DFT results

Q: What does r2SCAN+rVV10 give for Ca16Mg7CrBi16 [P1]?
A: The formation energy is -0.86 eV per atom.

Task: estimate the HSE06+D3 result for tetragonal HgGeSb₂ [I4̄2d].
Answer: formation energy 0.11 eV per atom

Task: estimate the r2SCAN meta-GGA result for rhombohedral MgHfO₃ [R3̄].
Answer: formation energy -3.44 eV per atom

Q: What does r2SCAN meta-GGA give for monoclinic LaYO₂(O₂) [P2₁/m]?
A: The formation energy is -3.04 eV per atom.

Task: estimate the r2SCAN meta-GGA result for rhombohedral CdSnO₃.
Answer: formation energy -1.64 eV per atom

Q: What does r2SCAN meta-GGA give for Hf2ZrGeO8 [I-42m]?
A: The formation energy is -3.29 eV per atom.

Task: estimate the r2SCAN meta-GGA result for orthorhombic YNiAg [Pmma].
Answer: formation energy -0.28 eV per atom

Q: What does r2SCAN meta-GGA give for hexagonal ScMoN₂ [P6₃/mmc]?
A: The formation energy is -1.24 eV per atom.

Task: estimate the DFT (PBEsol) result for ZrTiN2 [R-3m].
Answer: formation energy -1.88 eV per atom

Task: estimate the r2SCAN+rVV10 result for tetragonal Ca₂MgCu₂ [P4/mbm].
Answer: formation energy -0.07 eV per atom

Q: What does HSE06+D3 give for orthorhombic CuInSnS₃ [Cmc2₁]?
A: The formation energy is -0.51 eV per atom.

Q: What does r2SCAN meta-GGA give for trigonal Ti₃N₂ [P3̄m1]?
A: The formation energy is -1.59 eV per atom.

Q: What does r2SCAN+rVV10 give for NaH2As3O9 [P-1]?
A: The formation energy is -1.39 eV per atom.

Q: What does r2SCAN meta-GGA give for trigonal TiV₃Al₂C₂ [P3m1]?
A: The formation energy is -0.64 eV per atom.

Task: estimate the r2SCAN meta-GGA result for WMoSi4 [P4/mmm].
Answer: formation energy -0.39 eV per atom

Task: estimate the r2SCAN+rVV10 result for Ba2Bi2O5 [P21/c].
Answer: formation energy -2.16 eV per atom